Calculated properties

When an In atom (bonded to 6 O; 3.47 Å from the defect) at interstitial H (charge -1; as H on metal; nearest metals Zn at 1.8 Å, In at 1.9 Å, Zn at 2.3 Å, Zn at 2.9 Å and In at 3.5 Å) in amorphous oxide of In and Zn in the atomic ratio 2:1 is calculated with LAK on r2SCAN geometries (remark: such values missed their lab check, which had only other elements; a learned potential made the glass; usually not the lowest form at this charge; the sign means little, as η is near 1), the ¹¹⁵In nuclear quadrupole coupling constant (C_Q) is -180 MHz.

When an In atom (bonded to 7 O; to 6 O without the defect; 3.49 Å from the defect) at interstitial H (charge -1; as a hydroxyl; nearest metals In at 2.6 Å, In at 2.6 Å, In at 2.6 Å, Ga at 2.8 Å and In at 2.9 Å) in amorphous oxide of In and Ga in the atomic ratio 2:1 is calculated with LAK on r2SCAN geometries (remark: such values missed their lab check, which had only other elements; a learned potential made the glass; it may ionize in a larger cell; metals trap two of the electrons, and in HSE06 such forms are almost never as stable as charge +1), the ¹¹⁵In nuclear quadrupole coupling constant (C_Q) is -246 MHz.

We ran DFT (r2SCAN) on an In atom (bonded to 6 O; 3.83 Å from the defect) at an O vacancy with one H 2.8 Å away (charge -1; as H on metal; the missing O was bonded to 3 In; the metals nearest to the vacant site are In at 1.9 Å, In at 2.0 Å, In at 2.5 Å, In at 3.1 Å and In at 3.2 Å) in amorphous oxide with a metal composition of In:Ga:Zn = 4:2:3 (remark: such values missed their lab check, which had only other elements; a learned potential made the glass; metals trap two of the electrons, and in HSE06 such forms are almost never as stable as charge +1) and found that its ¹¹⁵In nuclear quadrupole coupling constant (C_Q) is -284 MHz and its EFG tensor asymmetry is 0.69.

When an In atom (bonded to 5 O; to 6 O without the defect; 2.27 Å from the defect) at an O vacancy (charge +2; the missing O was bonded to 2 In, 1 Ga and 1 Zn; nearest metals In at 2.3 Å, Zn at 2.5 Å, Ga at 2.8 Å, In at 2.8 Å and Ga at 3.0 Å) in amorphous oxide with a metal composition of In:Ga:Zn = 1:1:2 is calculated with DFT (r2SCAN) (remark: such values missed their lab check, which had only other elements; a learned potential made the glass), the ¹¹⁵In nuclear quadrupole coupling constant (C_Q) is 213 MHz and the EFG tensor asymmetry is 0.66.

When an In atom (bonded to 5 O; 3.76 Å from the defect) at an O vacancy (charge +2; the missing O was bonded to 2 In and 1 Ga; nearest metals Ga at 2.1 Å, In at 2.2 Å, In at 2.3 Å, In at 3.2 Å and Zn at 3.3 Å) in amorphous oxide with a metal composition of In:Ga:Zn = 3:1:1 is calculated with DFT (r2SCAN) (remark: such values missed their lab check, which had only other elements; a learned potential made the glass; includes a lasting rearrangement of the glass), the ¹¹⁵In nuclear quadrupole coupling constant (C_Q) is -295 MHz and the EFG tensor asymmetry is 0.39.

We ran HSE06 on r2SCAN geometries on an In atom (neighbours O at 2.08, 2.13, 2.14 and 2.16 Å; H at 1.85 Å; nearest metal In at 3.26 Å; 1.85 Å from the defect) at an O vacancy holding one H (charge +1; as H on metal; the missing O was bonded to 4 In; nearest metals In at 1.9 Å, In at 2.3 Å, In at 2.6 Å, In at 2.8 Å and In at 3.3 Å) in amorphous In-Ga oxide (In:Ga = 3:1) (remark: such values missed their lab check, which had only other elements; a learned potential made the glass) and found that its ¹¹⁵In nuclear quadrupole coupling constant (C_Q) is 214 MHz and its EFG tensor asymmetry is 0.61.

We ran DFT (r2SCAN) on an In atom (neighbours O at 2.11, 2.12, 2.17, 2.24 and 2.39 Å; H at 1.81 Å; nearest metal In at 3.29 Å; 1.81 Å from the defect) at interstitial H (charge -1; as H on metal; nearest metals In at 1.8 Å, In at 2.1 Å, In at 2.8 Å, In at 3.1 Å and In at 3.2 Å) in amorphous oxide of In and Zn in the atomic ratio 5:1 (remark: such values missed their lab check, which had only other elements; a learned potential made the glass; usually not the lowest form at this charge) and found that its ¹¹⁵In nuclear quadrupole coupling constant (C_Q) is 159 MHz and its EFG tensor asymmetry is 0.24.

We ran DFT (r2SCAN) on an In atom (bonded to 5 O; 3.41 Å from the defect) at an O vacancy holding two H (charge +2; as one H on metal and a hydroxyl; the missing O was bonded to 2 In, 1 Ga and 1 Zn; nearest metals In at 2.2 Å, Zn at 2.2 Å, In at 2.3 Å, Ga at 2.3 Å and In at 3.4 Å) in amorphous oxide with a metal composition of In:Ga:Zn = 5:1:3 (remark: such values missed their lab check, which had only other elements; a learned potential made the glass) and found that its ¹¹⁵In nuclear quadrupole coupling constant (C_Q) is 326 MHz and its EFG tensor asymmetry is 0.69.

When an In atom (bonded to 5 O; 3.59 Å from the defect) at an O vacancy (charge +2; the missing O was bonded to 2 In and 1 Zn; nearest metals Zn at 2.2 Å, In at 2.3 Å, In at 2.9 Å, Ga at 3.0 Å and In at 3.6 Å) in amorphous In-Ga-Zn oxide (In:Ga:Zn = 10:1:1) is calculated with LAK on r2SCAN geometries (remark: such values missed their lab check, which had only other elements; a learned potential made the glass), the ¹¹⁵In nuclear quadrupole coupling constant (C_Q) is -154 MHz.

When an In atom (bonded to 6 O; to 5 O without the defect; 3.17 Å from the defect) at an O vacancy (charge +2; the missing O was bonded to 3 In; nearest metals In at 2.1 Å, In at 2.3 Å, In at 2.4 Å, In at 3.0 Å and In at 3.2 Å) in amorphous oxide with a metal composition of In:Ga:Zn = 5:1:6 is calculated with DFT (r2SCAN) (remark: such values missed their lab check, which had only other elements; a learned potential made the glass), the ¹¹⁵In nuclear quadrupole coupling constant (C_Q) is -197 MHz and the EFG tensor asymmetry is 0.58.

We ran DFT (r2SCAN) on an In atom (bonded to 5 O and 1 H; to 6 O without the defect; 2.01 Å from the defect) at an O vacancy holding one H (charge -1; as H on metal; the missing O was bonded to 3 In and 1 Ga; nearest metals Ga at 1.7 Å, In at 2.0 Å, In at 2.4 Å, In at 2.7 Å and In at 2.9 Å) in amorphous In-Ga oxide (In:Ga = 1:1) (remark: such values missed their lab check, which had only other elements; a learned potential made the glass; the structure isn't a minimum in HSE06; it may ionize in a larger cell; metals trap two of the electrons, and in HSE06 such forms are almost never as stable as charge +1) and found that its ¹¹⁵In nuclear quadrupole coupling constant (C_Q) is 114 MHz and its EFG tensor asymmetry is 0.23.

We ran DFT (r2SCAN) on an In atom (bonded to 6 O at 2.15 to 2.28 Å) in amorphous In-Zn oxide (In:Zn = 1:2) (defect-free, quenched sample 5) (remark: such values missed their lab check, which had only other elements; a learned potential made the glass) and found that its ¹¹⁵In nuclear quadrupole coupling constant (C_Q) is -54 MHz and its EFG tensor asymmetry is 0.17.

When an In atom (bonded to 6 O; 2.56 Å from the defect) at interstitial H (charge -1; as a hydroxyl; nearest metals In at 2.6 Å, Ga at 2.6 Å, In at 2.6 Å, In at 2.6 Å and Ga at 2.9 Å) in amorphous oxide with a metal composition of In:Ga:Zn = 3:2:1 is calculated with LAK on r2SCAN geometries (remark: such values missed their lab check, which had only other elements; a learned potential made the glass; it may ionize in a larger cell; metals trap two of the electrons, and in HSE06 such forms are almost never as stable as charge +1), the ¹¹⁵In nuclear quadrupole coupling constant (C_Q) is 232 MHz.

We ran HSE06 on r2SCAN geometries on an In atom (bonded to 6 O; 2.48 Å from the defect) at interstitial H (charge +1; as a hydroxyl; nearest metals Ga at 2.4 Å, In at 2.5 Å, Ga at 2.5 Å, Ga at 2.8 Å and Ga at 3.0 Å) in amorphous oxide with a metal composition of In:Ga:Zn = 2:3:1 (remark: such values missed their lab check, which had only other elements; a learned potential made the glass; includes a lasting rearrangement of the glass) and found that its ¹¹⁵In nuclear quadrupole coupling constant (C_Q) is 213 MHz.

When an In atom (bonded to 5 O; 3.20 Å from the defect) at an O vacancy holding two H (charge 0; as two H on metals; the missing O was bonded to 1 Ga and 3 Zn; nearest metals Zn at 1.9 Å, Zn at 2.0 Å, Zn at 2.5 Å, Ga at 3.2 Å and Zn at 3.3 Å) in amorphous oxide with a metal composition of In:Ga:Zn = 2:1:3 is calculated with HSE06 on r2SCAN geometries (remark: such values missed their lab check, which had only other elements; a learned potential made the glass; the sign means little, as η is near 1), the ¹¹⁵In nuclear quadrupole coupling constant (C_Q) is -134 MHz.

We ran HSE06 on r2SCAN geometries on an In atom (bonded to 6 O; 3.63 Å from the defect) at an O vacancy with one H 3.6 Å away (charge -1; as H on metal; the missing O was bonded to 3 In and 1 Ga; the metals nearest to the vacant site are Zn at 1.5 Å, Ga at 1.6 Å, In at 2.5 Å, Zn at 2.8 Å and Zn at 3.5 Å) in amorphous In-Ga-Zn oxide (In:Ga:Zn = 3:1:2) (remark: such values missed their lab check, which had only other elements; a learned potential made the glass; it may ionize in a larger cell; metals trap two of the electrons, and in HSE06 such forms are almost never as stable as charge +1) and found that its ¹¹⁵In nuclear quadrupole coupling constant (C_Q) is -184 MHz.

When an In atom (bonded to 6 O at 2.09 to 2.60 Å) in amorphous In-Ga-Zn oxide (In:Ga:Zn = 1:4:1) (defect-free, quenched sample 4) is calculated with DFT (r2SCAN) (remark: such values missed their lab check, which had only other elements; a learned potential made the glass), the ¹¹⁵In nuclear quadrupole coupling constant (C_Q) is 241 MHz and the EFG tensor asymmetry is 0.44.

When an In atom (bonded to 6 O; 2.50 Å from the defect) at interstitial H (charge +1; as a hydroxyl; nearest metals In at 2.5 Å, In at 2.5 Å, In at 2.7 Å, Zn at 3.0 Å and In at 3.3 Å) in amorphous In-Ga-Zn oxide (In:Ga:Zn = 2:1:2) is calculated with DFT (r2SCAN) (remark: such values missed their lab check, which had only other elements; a learned potential made the glass), the ¹¹⁵In nuclear quadrupole coupling constant (C_Q) is 256 MHz and the EFG tensor asymmetry is 0.54.

We ran DFT (r2SCAN) on an In atom (bonded to 6 O at 2.12 to 2.31 Å) in amorphous oxide with a metal composition of In:Ga:Zn = 4:1:1 (quenched, defect-free, sample ID 6) (remark: such values missed their lab check, which had only other elements; a learned potential made the glass) and found that its ¹¹⁵In nuclear quadrupole coupling constant (C_Q) is 141 MHz and its EFG tensor asymmetry is 0.51.

When an In atom (bonded to 6 O; 3.67 Å from the defect) at an O vacancy (charge +2; the missing O was bonded to 2 In and 2 Zn; nearest metals Zn at 2.1 Å, In at 2.3 Å, Zn at 2.5 Å, In at 3.0 Å and In at 3.6 Å) in amorphous oxide of In and Zn in the atomic ratio 1:1 is calculated with LAK on r2SCAN geometries (remark: such values missed their lab check, which had only other elements; a learned potential made the glass; includes a lasting rearrangement of the glass), the ¹¹⁵In nuclear quadrupole coupling constant (C_Q) is -76 MHz.

When an In atom (bonded to 6 O; to 5 O without the defect; 3.37 Å from the defect) at an O vacancy (charge +2; the missing O was bonded to 2 Ga; nearest metals Ga at 2.2 Å, Ga at 2.7 Å, Ga at 2.9 Å, In at 3.4 Å and In at 3.5 Å) in amorphous oxide of In and Ga in the atomic ratio 1:2 is calculated with DFT (r2SCAN) (remark: such values missed their lab check, which had only other elements; a learned potential made the glass), the ¹¹⁵In nuclear quadrupole coupling constant (C_Q) is 225 MHz and the EFG tensor asymmetry is 0.77.

We ran LAK on r2SCAN geometries on an In atom (bonded to 4 O; to 5 O without the defect; 2.87 Å from the defect) at an O vacancy (charge 0; the missing O was bonded to 1 In, 1 Ga and 1 Zn; nearest metals Ga at 1.7 Å, Zn at 1.7 Å, In at 2.9 Å, Ga at 3.1 Å and Ga at 3.2 Å) in amorphous oxide with a metal composition of In:Ga:Zn = 1:2:1 (remark: such values missed their lab check, which had only other elements; a learned potential made the glass; includes a lasting rearrangement of the glass; the sign means little, as η is near 1) and found that its ¹¹⁵In nuclear quadrupole coupling constant (C_Q) is 173 MHz.

When an In atom (bonded to 6 O; 3.84 Å from the defect) at an O vacancy (charge 0; the missing O was bonded to 1 In and 2 Ga; nearest metals Ga at 1.5 Å, Ga at 1.7 Å, In at 2.2 Å, Ga at 3.5 Å and Ga at 3.6 Å) in amorphous oxide of In and Ga in the atomic ratio 1:5 is calculated with DFT (r2SCAN) (remark: such values missed their lab check, which had only other elements; a learned potential made the glass; the sign means little, as η is near 1), the ¹¹⁵In nuclear quadrupole coupling constant (C_Q) is -245 MHz and the EFG tensor asymmetry is 0.94.

We ran HSE06 on r2SCAN geometries on an In atom (bonded to 6 O; 3.64 Å from the defect) at an O vacancy with one H 4.0 Å away (charge +1; as H on metal; the missing O was bonded to 1 In and 2 Zn; the metals nearest to the vacant site are Zn at 1.8 Å, In at 2.2 Å, Zn at 2.3 Å, In at 2.8 Å and Ga at 3.1 Å) in amorphous InGaZnO4 (cooled at 270 K/ps) (remark: such values missed their lab check, which had only other elements; a learned potential made the glass; includes a lasting rearrangement of the glass; the sign means little, as η is near 1) and found that its ¹¹⁵In nuclear quadrupole coupling constant (C_Q) is -182 MHz.